## HfThO₄(010) surface (C2/c), against: InP
band alignment (HSE06, as a correction to r2SCAN) results
remark: about 0.4 eV less on a face of like energy
minimum carrier injection barrier from InP at the lowest-energy surface in HSE06: 2.32 eV